First-principles data

With HSE06, we obtain for Lu4Ru7Ge6 [Im-3m] (r2SCAN structure) a ρ₀λ figure of merit in the constant-mean-free-path approximation of 24.4 ×10⁻¹⁶ Ω m². Calculations on pyridine adsorbed on bare cubic TaN(100), distorted (coverage 0.65 per nm², intact) with vdW-DF2 (remark: the thin slab distorts; the surface is metastable, as it has a lower form) yield a length of the shortest adsorbate-to-surface N-Ta bond of 2.21 Å. Calculations on AuCa [Cmcm] (after r2SCAN structural relaxation, unit cell with a < c < b) with PBEsol yield a (ρ₀λ)_a, constant mean free path of 18.9 ×10⁻¹⁶ Ω m², a ρ₀λ product along b (constant mean free path approximation) of 16.0 ×10⁻¹⁶ Ω m², a c-axis ρ₀λ figure of merit in the constant-mean-free-path approximation of 10.1 ×10⁻¹⁶ Ω m² and a product of bulk resistivity and electron mean free path ρ0λ (constant λ, conductivity averaged over directions) of 14.0 ×10⁻¹⁶ Ω m². Calculations on gaseous TaCl4(SMe) (name: tetrachloro(methanethiolato)tantalum) with binary-encounter-Bethe (BEB) theory on Hartree-Fock orbitals with an ωB97M-V threshold (remark: not checked against measurements; Hartree-Fock's electronic state may differ from DFT's) yield a ⟨σ_ion v⟩ for Maxwellian electrons at kT_e = 2 eV of 3.8e-16 m³/s, a ⟨σ_ion v⟩ for Maxwellian electrons at kT_e = 3 eV of 3.6e-15 m³/s, a ⟨σ_ion v⟩ for Maxwellian electrons at kT_e = 5 eV of 2.6e-14 m³/s and a ⟨σ_ion v⟩ for Maxwellian electrons at kT_e = 10 eV of 1.5e-13 m³/s. Calculations on In adatom on a free-standing 1H-TaS₂ monolayer containing a single top-layer S vacancy with RPBE on rev-vdW-DF2 geometries (remark: not checked against measurements) yield an energy barrier for penetration through the sheet from above, measured from the landing site of 4.41 eV and a crossing barrier from the lower face to the upper face, with the landed adatom as initial state of 4.59 eV. Calculations on the gas-phase ion-pair formation e⁻ + InMe3(PMe3) → InMe2(PMe3)⁺ + CH3⁻ + e⁻ with r2SCAN-D4//ωB97X-D3(BJ) (remark: not checked against measurements) yield a 0 K thermochemical limit for the reaction of 7.47 eV. Calculations on Br-substituted, OH-terminated amorphous InGaZnO₄ (rearranged, 1.7 OH nm⁻² replaced) (1.16 nm^2 surface supercell) with r2SCAN+rVV10 (remark: one patch of a glass that a learned potential made) yield a ΔE_vac vs. the unmodified surface (referenced to the potential deep in the slab) of 0.64 eV. Calculations on the gas-phase reaction TiCp2Cl2 + NH3 → TiCp2Cl(NH2) + HCl with ωB97M(2)//PBE0-D3(BJ) (remark: not checked against measurements) yield a ΔH(298 K) of reaction of 85.4 kJ mol⁻¹. Calculations on vacancy-mediated migration of cobalt in niobium subnitride [P3̄1m] (substitutional on the Nb site, paired with V_Nb) with r2SCAN yield a Bader charge on Co at the saddle point of 0.12 e, a magnetic moment of Co at the transition state of 1.64 μ_B, a V_rel (saddle point) of -7.1 Å³, a minimum Co-N distance at the transition state of 2.08 Å and a minimum Co-Nb distance at the transition state of 2.55 Å. With LDA on r2SCAN geometries, we obtain for the twin-like I3 (T2) stacking fault on (0001) planes in indium monophosphide [P6₃mc] (remark: not checked against measurements) a fault energy per unit area of -26.9 mJ/m². With ωB97M-V/SMD//B3LYP-D4, we obtain for the breaking of the Ge-Si bond in a cluster model of SiGe, Ge(OH)₂F-SiH₃, on reaction with OH⁻ in the aqueous phase (3 added explicit waters, c(etchant) = 1 mol/L, along the associative path) (remark: this method missed its lab check; the change with temperature is unreliable; ωB97M-V's barriers for Ge and SiGe are far above those from measured etch rates) a Gibbs free energy barrier at 80 °C (largest rise from the reactants or any preceding minimum) of 116.4 kJ mol⁻¹ and a common logarithm of the transition-state theory (TST) rate per bond per second in 1 molar etchant at 80 °C of -4.3. Calculations on wurtzite-type GaN with strontium substituted on 25% and zirconium on 25% of the cation sites (zero stress, one Ga₂₄Sr₁₂Zr₁₂N₄₈ special quasirandom structure (SQS), single-domain) with r2SCAN+rVV10 (remark: this method missed its lab check) yield a piezoelectric charge coefficient (d33) of 19.8 pm/V, a piezoelectric charge coefficient (d31) of -7.3 pm/V, a piezoelectric charge coefficient (d15) of -6.7 pm/V and a substrate-clamped piezoelectric response d33,f along c of 10.89 pm/V. Calculations on the reaction Ru(PhEt)(Et-chd·H)* + H2 → RuH(PhEt)(Et-chd·H)* + H* (with that H on an atom that held the fragment) on amorphous SiO2 with 4.1 OH per nm², carrying the product of O-H* + Ru(PhEt)(Et-chd) → O-Ru(PhEt)(Et-chd·H)* (1.45 nm² cell, gas at 10 Pa) with transition-state theory on rev-vdW-DF2//r2SCAN+rVV10 (remark: not checked against measurements; a by-product's leaving isn't counted; a lower path may exist; a product has no bond to the surface, and might desorb; one patch of a glass that a learned potential made; other bonds change too; the precursor's own reaction is doubtful; the product can fall back, so it assumes a further step that takes 1 s; the saddle may be that of another motion; the slab has a lower form; with estimated vibrations) yield a base-10 logarithm of the per-site net rate in s⁻¹ at 150 °C, assuming no competing reactions of -6.5, a base-10 logarithm of the per-site net rate in s⁻¹ at 250 °C, assuming no competing reactions of -7.1, a base-10 logarithm of the per-site net rate in s⁻¹ at 350 °C, assuming no competing reactions of -7.6 and a base-10 logarithm of the per-site net rate in s⁻¹ at 450 °C, assuming no competing reactions of -7.9. Calculations on BaTiO₃ perovskite ((001) thin film at a biaxial misfit strain of +2%, Amm2 symmetry, a ≤ b in pseudocubic notation) with PBEsol (remark: not checked against measurements) yield a mean polar off-centring of titanium along the a axis of 0.157 Å, a mean polar off-centring of titanium along the b axis of 0.157 Å and a mean polar displacement Δ_Ti along c of 0.000 Å. With PBEsol, we obtain for a substitutional gallium atom in aluminium [Fm3̄m] (remark: this method missed its lab check) a one third of the trace of the isotropic elastic dipole tensor, Tr(P)/3 (positive if the defect expands the lattice) of 0.4 eV. With optB88-vdW//rev-vdW-DF2, we obtain for the reaction COH* → OH* + C* on Si-terminated Mo5Si3(110) (remark: the same calculation in rev-vdW-DF2 missed its lab check) an activation energy from the adsorbed reactant of 1.18 eV. Calculations on an O atom (bonded to 4 In; 3.65 Å from the defect) (the lower in coupling of 2 such) at an O vacancy (charge +2; the missing O was bonded to 3 In; nearest metals In at 2.2 Å, In at 2.6 Å, In at 2.7 Å, In at 3.4 Å and In at 3.7 Å) in a-In₂O₃ with HSE06 on r2SCAN geometries (remark: such values missed their lab check; a learned potential made the glass; includes a lasting rearrangement of the glass) yield a ¹⁷O C_Q of -2.56 MHz. Calculations on silicon replacing hafnium in ferroelectric orthorhombic hafnium(IV) oxide (charge -1, spin 1/2, about C1 symmetry, nucleus: O with 1 Si at 1.70 Å and 2 Hf at 2.09 to 2.24 Å, 1.7 Å from the atom with the most spin) with r2SCAN on HSE06 geometries (remark: the electron may be partly the host's own; the sign means little, as η is near 1) yield an oxygen-17 quadrupole coupling constant (QCC) of -3.44 MHz. Calculations on CH₃CH₂CH₃ adsorbed on the Si-terminated (112) surface of tetragonal MoSi₂ with r2SCAN+rVV10//rev-vdW-DF2 (remark: the same calculation in rev-vdW-DF2 missed its lab check) yield an adsorption energy, with more negative values meaning stronger binding of -0.32 eV and a formation energy with CH₄(g) and H₂(g) as reference states of 1.19 eV. Calculations on one He atom in amorphous Si2N2O (at one cell's bottleneck, in a ring of 6 Si, 5 N and 1 O atoms, centred 1.97 Å from the nearest atom of the undisturbed glass, closest contact He to O 2.09 Å) with r2SCAN+rVV10 (remark: not checked against measurements; a learned potential made the glass) yield a bottleneck energy of the easiest permeation path through the glass, relative to the permeant in vacuum of 0.73 eV, a migration barrier from the lowest-energy site to the highest saddle point on the most favorable path through the glass of 0.79 eV and a zero-point energy correction to the permeation barrier of 0.06 eV. With r2SCAN+rVV10+SOC, we obtain for substitutional W on the Si site in freestanding WSi₂N₄ monolayer (remark: such values missed their lab check) a trap level Et − Ev (+/0) of 0.21 eV, a trap depth Ec − Et (+/0) of 2.01 eV, a charge-state transition energy E(+1/0) on the absolute vacuum scale of -5.00 eV, a trap level Et − Ev (0/-) of 1.87 eV, a trap depth Ec − Et (0/-) of 0.36 eV and a charge-state transition energy E(0/-1) on the absolute vacuum scale of -3.35 eV. With PBEsol ΔSCF on r2SCAN+rVV10 geometries, we obtain for a surface Ga atom (bonded to 3 N, and to N of the adsorbate; 0.1 Å above the adsorbate-free surface's top heavy atom) beside the adsorbed product of the step SiMe3(NMe2) → SiMe3* + NMe2* on clean (101̄0)-oriented GaN surface (coverage = 1.01/nm2) (remark: its lab check passed, but had no case like this; the product may have lower forms) a Ga 2p3/2 binding energy shift relative to the substrate peak of 0.14 eV. With RPBE//rev-vdW-DF2, we obtain for C2H4 adsorbed on Rh(111) (remark: the same calculation in rev-vdW-DF2 missed its lab check) an adsorption energy, with more negative values meaning stronger binding of -0.51 eV and a formation energy with CH₄(g) and H₂(g) as reference states of 1.91 eV. Calculations on tetragonal (P42/nmc) Hf0.5Zr0.5O2 with Ge on 3.12% of the cation sites and uncompensated vacancies on 3.12% of the O sites (stress-free, one quasi-random Zr16Hf15GeO62 cell) with r2SCAN (remark: not checked against measurements; the tetragonal cell is distorted, and is tetragonal only on average) yield an orientationally averaged ε∞ of 5.23. Calculations on the gas-phase reaction YCp3(OMe2) → YCp3 + Me2O with a collision-limit estimate on ωB97M(2)//PBE0-D3(BJ) (remark: not checked against measurements) yield a log₁₀ of the upper-bound high-pressure-limit rate coefficient in s⁻¹ at 200 °C of 12.0 and a log₁₀ of the upper-bound high-pressure-limit rate coefficient in s⁻¹ at 300 °C of 13.0. Calculations on a C atom (bonded to 3 H and N; one of 4 alike) of gaseous bis(1-dimethylamino-2-propoxo)nickel (Ni(dmap)2) (single molecule in vacuum) with HSE06 ΔSCF on r2SCAN+rVV10 geometries (remark: its lab check passed, but lacked some of these elements) yield a C 1s XPS binding energy on the vacuum scale with single-line experimental calibration of 291.09 eV and a C 1s CLS relative to C coordinated to 4 H in an isolated CH₄ molecule of 0.25 eV. With HSE06, we obtain for O interstitial in amorphous In-Zn-O (In:Zn = 1:2) (at a site where it rests at charge 0 as a peroxide ion, with O bonded to In at 2.18 Å, In at 2.23 Å, In at 2.32 Å, and O bonded to Zn at 2.02 Å, Zn at 2.05 Å, Zn at 2.27 Å, Fermi level at the conduction band minimum, against ½O2) (remark: a learned potential made the glass; not checked against measurements, and a related check on crystals missed; one site in one model; includes a lasting rearrangement of the glass) a charged-state formation energy (q = 0) of 0.73 eV. With scalar-relativistic CCSD(T), we obtain for a two-atom system of uncharged Zn and W in free space (head-on impact, CM-frame energies, lowest electronic state obtained) (remark: not checked against measurements; lacks spin-orbit coupling, which matters here) a distance of closest approach at 1 eV of 2.082 Å, a distance of closest approach at 3 eV of 1.913 Å, a distance of closest approach at 30 eV of 1.381 Å and a distance of closest approach at 100 eV of 1.102 Å. Calculations on F⁻ attack on a VO(OH)₂-OVO(OH)₂ cluster representing V₂O₅ with V–O bond rupture in aqueous medium (1 M etchant, 3 more waters treated explicitly, bond from the metal to the incoming group forms first) with ωB97M-V/SMD//B3LYP-D4 (remark: this method missed its lab check; includes the metal's uptake of water; the metal may hold too few waters; forms with a further bridge, which can be much lower, were left out) yield a relative electronic energy of the pre-reactive complex (separated reactants set to zero) of -71.3 kJ mol⁻¹, a TS1 electronic energy relative to infinitely separated reactants (V-F bond forming, H transferring) of -58.4 kJ mol⁻¹, an electronic energy of INT1 (scissile bond intact, new group other than water bound to the metal) relative to the isolated reactants of -100.1 kJ mol⁻¹, an electronic energy of the transition state involving 2 hydrogen transfers (TS2) referenced to the infinitely separated reactants of -76.6 kJ mol⁻¹, an electronic energy of the second intermediate (bond intact, new non-water ligand on the metal) relative to separated reactants of -79.9 kJ mol⁻¹ and an E_elec(TS3, V–O cleavage) − ΣE_elec(isolated reactants) of -62.9 kJ mol⁻¹. Calculations on In on Ge's site in rutile GeO2 [P42/mnm] with HSE06 (remark: a further charge may be stable; not checked against measurements) yield a highest thermodynamically stable charge state of 0.00 e and a lowest stable charge state q of -1 e. With r2SCAN+rVV10, we obtain for a pseudomorphic Fe film on Cu(100) (3 monolayers) a WF of 4.79 eV, a closest film–substrate contact to Cu, first film layer of 2.58 Å, a net Bader charge per atom of the first layer of 0.14 e, a layer-resolved Hirshfeld spin moment per atom of the top layer, absolute value of 2.97 μ_B and a top-layer d-band center, εd − EF of -1.18 eV. Calculations on the gas-phase reaction Al(CH3CH(CH3)O)(CH3)2 + SiH(NH2)3 → AlH(CH3)2 + Si(NH2)3(OCH(CH3)2) (second reactant: a molecular model of a hydride on nitride; surface modeled: silicon nitride) with transition-state theory with Eckart tunneling on PBE0-D3(BJ)//ωB97X-D3(BJ) (remark: not checked against measurements; overstated, as the saddle lies below the reactants) yield a log₁₀[k∞(100 °C)/(cm³ molec⁻¹ s⁻¹)] of -15.9, a log₁₀[k∞(200 °C)/(cm³ molec⁻¹ s⁻¹)] of -16.1, a log₁₀[k∞(300 °C)/(cm³ molec⁻¹ s⁻¹)] of -16.2 and a log₁₀[k∞(400 °C)/(cm³ molec⁻¹ s⁻¹)] of -16.3.